First-principles data

Crystal, Symmetry, Case, Theory, Remark, Result
As4BaCu8, I4/m, r2SCAN-relaxed structure, LAK + Boltzmann transport with a constant mean free path, not checked against measurements, "orbital contribution to the transverse MR ratio (3-axis avg., B·λ = 100 T·nm) 2.5 %; orbital contribution to the transverse MR ratio (3-axis avg., B·λ = 1000 T·nm) 56 %; orbital magnetoresistance with field parallel to current (average of three axes, B times mean free path = 100 T nm) 1.4 %; orbital magnetoresistance with field parallel to current (average of three axes, B times mean free path = 1000 T nm) 24 %"
reaction CH2CHCH* + O* → CH2CHC* + OH* on the Ir(211) surface, -, -, harmonic transition-state theory on optB88-vdW//rev-vdW-DF2, the same calculation in rev-vdW-DF2 missed its lab check on barriers; a much lower path may exist, "log10(kf/s⁻¹) at 200 °C, per site at unit coverages -7.4; log10(kf/s⁻¹) at 300 °C, per site at unit coverages -3.9; log10(kf/s⁻¹) at 400 °C, per site at unit coverages -1.4; log10 of the reverse rate constant in s⁻¹ at 300 °C, per site at unit coverages -3.2"
neutral P atom interacting with a neutral V atom in vacuum, -, "most stable electronic state found, E = 0 for the dissociated atoms", scalar-relativistic MP2, not checked against measurements, interatomic potential energy U(r) at r = 1 Å 64.76 eV; interatomic potential energy U(r) at r = 1.2 Å 25.16 eV; interatomic potential energy U(r) at r = 1.3 Å 15.51 eV; interatomic potential energy U(r) at r = 1.4 Å 9.098 eV; interatomic potential energy U(r) at r = 1.5 Å 4.558 eV; interatomic potential energy U(r) at r = 1.6 Å 1.137 eV
211 MAX phase AlCNb2, -, -, TASK, not checked against measurements, "total Fermi surface area, summed over both spins 22.8 Å⁻²; mean Fermi velocity vF 6.60 ×10⁵ m/s; Fermi-level DOS per atom 0.361 states/(eV atom)"
second intermediate in the aqueous cleavage of the Hf-O bond of HfF3-OSi(OH)3 (a cluster model of a silicate of Hf) by HF, -, "3 further explicit waters, etchant at 1 mol/L, a path on which the metal first binds the new group; at this point: with the bond whole and a new group other than water on the metal", ωB97M-V/SMD//B3LYP-D4, -, Hf-O WBO (bond to leaving group) 0.66; IAO charge on the central Hf atom 1.86 e; charge of the departing O atom in the intrinsic atomic orbital basis -0.99 e
"BH3 adsorbed on fluorinated monoclinic HfO2(-111), with 18.3 F per nm²", -, "coverage 0.76 per nm², intact", HSE06-D3//r2SCAN+rVV10, "not checked against measurements; the surface is metastable, as it has a lower form", adsorption energy with respect to 1/2 B2H6(g) 0.27 eV
amorphous SiO2 surface bearing 4.1 OH groups per nm², -, "reaction O-H* + HfCp(NMe2)3 → O-Hf(C5H5)(NMe2)2* + HNMe2 (HfCp(NMe2)3 = (cyclopentadienyl)tris(dimethylamido)hafnium) at a full inhibitor layer of butylphosphonic acid (bound by BuPO3H2 + OH* → PC4H10O3* + H2O; 3.4 per nm²), less one molecule per cell,, supercell area 1.45 nm², p_gas = 10 Pa", transition-state theory on ωB97M-V//r2SCAN+rVV10, not checked against measurements; a spectator ligand has slipped on or left its metal; one patch of a glass that a learned potential made; the slab has a lower form; with estimated vibrations, "log10 of the site-normalized net reaction rate in s⁻¹ at 150 °C, with competing channels neglected -6.2; log10 of the site-normalized net reaction rate in s⁻¹ at 250 °C, with competing channels neglected -6.0; log10 of the site-normalized net reaction rate in s⁻¹ at 350 °C, with competing channels neglected -5.8"
monoclinic (P21/c) ZrO2 with Sc on 6.25% of the cation sites and compensating vacancies on 1.56% of the O sites, -, "clamped to the polar phase's (111) plane at +2% biaxial strain, in its own lowest orientation, one quasi-random Zr30Sc2O63 cell", DFT (LDA), not checked against measurements, film energy relative to the polar orthorhombic phase (Pca2_1) film -8.1 meV per formula unit
bare Rh(111), -, "C atom (in CO; bonded to O, and to 3 Rh of the surface; one of 2 alike) of reacted W(CO)6 (split into C4O4W (on Rh) and 2 × CO (on Rh)), coverage 1.01 per nm²", RPBE ΔSCF on r2SCAN+rVV10 geometries, "its lab check passed, but had no case like this; other products may be lower", "C 1s binding energy (referenced to the Fermi level, calibrated to one measured line) 285.19 eV"
"O-precovered Ru(0001) (0.25 ML, hcp hollows, 2×2 overlayer)", -, "reaction NH3 → NH2* + H* (dissociative adsorption), 1.01 nm² supercell", r2SCAN+rVV10, -, "transition-state interatomic distance of the H–N bond broken in the reaction 2.46 angstrom; lower bound on ν‡ (imaginary mode, absolute value) 178 cm⁻¹"
neutral Rb atom interacting with a neutral Xe atom in vacuum, -, "lowest electronic state found, unrestricted calculation", scalar-relativistic r2SCAN, -, S² expectation value at an internuclear distance of 0.3 Å 0.76; S² expectation value at an internuclear distance of 0.35 Å 0.76; S² expectation value at an internuclear distance of 0.4 Å 0.75; S² expectation value at an internuclear distance of 0.45 Å 0.75; S² expectation value at an internuclear distance of 0.5 Å 8.76; S² expectation value at an internuclear distance of 0.6 Å 3.93
otherwise clean Si(001)-2×1 under −3.0% in-plane strain, -, "reaction GeH3* → GeH2* + H* (decomposition of an adsorbed fragment; the group's H moves to a surface Si atom that is two bonds from its site, and its Ge atom bonds to a surface Si atom that is bonded to its site) at the two atoms of one dimer (Si-GeH3 and Si-H), 2.22 nm² supercell", r2SCAN+rVV10, "this method missed its lab check on barriers; a bare dimer is flat rather than buckled in some state; a state with two lone dangling bonds may have a lower, spin-polarized form", reaction barrier 0.71 eV; energy barrier of the reverse step 0.75 eV
fragmentation of adsorbed SiH2N(CH3)2 into N(CH3)2 and SiH2 adspecies on Si-terminated t-WSi2(112), -, -, rev-vdW-DF2, -, "r(N···Si) of the scissile bond in the transition structure 2.41 angstrom; transition-state imaginary-mode wavenumber with immobile slab atoms, sign dropped 81 cm⁻¹; net adsorbate charge at the transition state from Bader analysis -0.45 e; ZPE correction to Ea,fwd -0.03 eV"
amorphous Al2O3 surface bearing 7.2 OH groups per nm², -, "reaction O-H* + Ru(tmm)(CO)3 → O-Ru(CO)3(tmm·H)* (Ru(tmm)(CO)3 = tricarbonyl(trimethylenemethane)ruthenium) at a full inhibitor layer of (dimethylamino)trimethylsilane (bound by SiMe3(NMe2) + H* → SiC3H9* + C2H7N; 2.7 per nm²), supercell area 1.11 nm², p_gas = 10 Pa", transition-state theory on optB88-vdW//r2SCAN+rVV10, "not checked against measurements; one patch of a glass that a learned potential made; the product can fall back, so it assumes a further step that takes 1 s; the slab has a lower form; with estimated vibrations", "log10 of the site-normalized net reaction rate in s⁻¹ at 150 °C, with competing channels neglected -28.3; log10 of the site-normalized net reaction rate in s⁻¹ at 250 °C, with competing channels neglected -25.6; log10 of the site-normalized net reaction rate in s⁻¹ at 350 °C, with competing channels neglected -23.7"
"isolated Cr atom on defective free-standing ML 1T-SnS2 (one V_S, upper S sublayer)", -, -, HSE06+rVV10 on r2SCAN+rVV10 geometries, the same calculation in r2SCAN+rVV10 missed its lab check, relative energy of the permeation transition state (reference: isolated atom) -1.36 eV; energy relative to an adatom on the pristine sheet at the transition state for passing through 1.44 eV
elementary step MoO2(NH2)Br* → MoO2(NH)Br* + H* on β-Mo2N(001) (Mo/N termination), -, -, optB88-vdW//rev-vdW-DF2, this method puts whole depositions too far uphill; the program warned about an electronic state, reaction energy for separately adsorbed reactants and products 0.46 eV
"loss of one H atom from adsorbed AlH(CH3)2 to the surface, forming Al(CH3)2* and H*, on Al-terminated CuAl2(001) (θ phase)", -, -, harmonic transition-state theory on r2SCAN+rVV10//rev-vdW-DF2, the same calculation in rev-vdW-DF2 missed its lab check on barriers, "log10 of the forward rate coefficient in s⁻¹ at 200 °C 7.0; log10 of the forward rate coefficient in s⁻¹ at 300 °C 8.1; log10 of the forward rate coefficient in s⁻¹ at 400 °C 8.9; log10 of the reverse rate constant in s⁻¹ at 300 °C, per site at unit coverages 12.4; log₁₀ of the surface reaction probability per collision from the gas phase at 300 °C 0.0"
Si-O bond-breaking step in the wet etch of Si(OSiH3)2(CH3)-OSiH3 (low-k organosilicate glass cluster model) by aqueous F⁻ with NH4⁺, -, "microsolvated by 3 additional H2O, c(preassociated etchant) = 1 mol/L, associative path", LC-ωPBE-D3(BJ)/SMD//B3LYP-D4, this method missed its lab check, ΔG‡ at 25 °C (maximum rise in G from the reactants or any prior minimum) 81.8 kJ/mol; base-10 logarithm of the per-bond Eyring rate in s⁻¹ at 25 °C and a pre-associated etchant concentration of 1 mol L⁻¹ -1.5
"otherwise H-covered Si(001)-2×1, with its top layer of Ge", -, "reaction C2H5* → H* + C2H4(g) (β-hydride elimination; the group's β H atom goes to the Ge atom that bore the alkyl) at the two atoms of one dimer (Ge-C2H5 and Ge-H), 2.36 nm² cell", rev-vdW-DF2//r2SCAN+rVV10, not checked against measurements, "net reaction energy to the desorbed, separated products 1.40 eV"
gas-phase reaction Ti(N(CH3)2)4 → Ti(CH3NCH2)(N(CH3)2)2 + HN(CH3)2, -, -, transition-state theory on PBE0-D3(BJ) with Lindemann falloff, the same calculation in ωB97M-V missed its lab check on main-group rates; the saddle lies below the separated products, log10 of the rate constant in s⁻¹ at 300 °C in 100 Pa of N2 0.4
BH2F on the (111) surface of molybdenum, -, -, detailed balance with unit sticking on optB88-vdW//rev-vdW-DF2, the same calculation in rev-vdW-DF2 missed its lab check on binding energies, log10(kd/s⁻¹) for desorption at 200 °C -2.2; log10(kd/s⁻¹) for desorption at 300 °C 1.2; log10(kd/s⁻¹) for desorption at 400 °C 3.5
gaseous Mo(C4H7)(C5H5)(CO)2 (C4H7 has SMILES C=C([CH2-])C), -, "from the crystal with space group P21/c, 4 formula units per primitive cell, hypothetical packing copied from the Cr analogue", rev-vdW-DF2, -, net dipole moment 4.90 D; average Mo-C bond distance 2.266 angstrom
the gas-phase dissociative electron attachment e⁻ + CrBr2 → CrBr⁻ + Br, -, -, ωB97M-V//ωB97X-D3(BJ), not checked against measurements; a ground state's spin is unsure, "Eth (thermochemical, 0 K) 1.94 eV"
SiH2I2 on an AlN(0001) slab with NH2 on three out of four top Al atoms and NH3 on the others, -, "undissociated, 1.00 molecules/nm²", r2SCAN+rVV10, not checked against measurements; the slab has an unscreened polarization field, Ead (negative values indicate attraction to the surface) -0.43 eV
an isolated pair of neutral Y and La atoms, -, lowest electronic state found, scalar-relativistic r2SCAN, -, HOMO level at 0.35 Å separation -4.84 eV; HOMO level at 0.4 Å separation -4.32 eV; HOMO level at 0.45 Å separation -4.34 eV; HOMO level at 0.5 Å separation -3.46 eV; HOMO level at 0.6 Å separation -2.91 eV; HOMO level at 0.7 Å separation -3.06 eV
"vacancy-compensated Ca-doped HfO2 (monoclinic, P21/c) with 3.12% Ca on cation sites and 1.56% vacancies on O sites", -, "lattice-matched to the polar phase's (111) plane under 0% biaxial strain, own minimum-energy orientation, cation disorder from a single Hf31CaO63 SQS", DFT (r2SCAN), not checked against measurements; the monoclinic phase is strongly distorted, shortest pseudocubic lattice parameter 5.065 angstrom; middle pseudocubic lattice parameter 5.173 angstrom; maximum pseudocubic lattice parameter 5.414 angstrom
bare Co(0001) slab, -, "reaction MoO2Cl2 → MoOCl2* + O* at a full inhibitor layer of acetylacetone (enol) (bound by Hacac → C5H7O2* + ½ H2; 2.7 per nm²), less one molecule per cell,, supercell area 1.47 nm², p_gas = 10 Pa", transition-state theory on r2SCAN+rVV10, "not checked against measurements; from a constrained structure, not a true saddle; with estimated vibrations", "log10 A (s⁻¹), reaction from the adsorbed state, 400 °C 13.2; log10 of the rate constant from the adsorbed state in s⁻¹ at 400 °C 9.2"
bare Pt(111), -, "reaction Ru(dmbd)(CO)3 → Ru(dmbd)(CO)2* + CO* (Ru(dmbd)(CO)3 = tricarbonyl(2,3-dimethylbutadiene)ruthenium), 1.07 nm² cell, gas at 10 Pa", transition-state theory on rev-vdW-DF2//r2SCAN+rVV10, this method missed its lab check on sticking probabilities; its electronic state is in doubt, log10 of the rate constant of the reverse reaction in s⁻¹ at 250 °C 0.6; log10 γ (γ = reaction probability per collision) at 250 °C 0.0
PdCl(g) + e⁻ → Pd⁻(g) + Cl(g), -, -, PBE0-D3(BJ)//ωB97X-D3(BJ), not checked against measurements, "Eth (thermochemical, 0 K) 2.40 eV"
gaseous AlMe2(AsH3), -, name: (arsine)dimethylaluminium, ωB97M-V without VV10//ωB97X-D3(BJ), -, magnitude of the dipole moment 2.74 D
gas-phase dissociation Mo(iPr)F5⁻ → Mo(iPr)F4⁻ + F, -, -, ωB97M-V//ωB97X-D3(BJ), not checked against measurements, fragmentation energy at 0 K 3.99 eV
WH2Cp2 adsorbed on W(110), -, -, rev-vdW-DF2, "this method missed its lab check on binding energies; some starts fell apart, so it may be short-lived", free energy of adsorption with harmonic vibrational contributions at 200 °C and 10 Pa -3.74 eV; free energy of adsorption with harmonic vibrational contributions at 300 °C and 10 Pa -3.45 eV; free energy of adsorption with harmonic vibrational contributions at 400 °C and 10 Pa -3.17 eV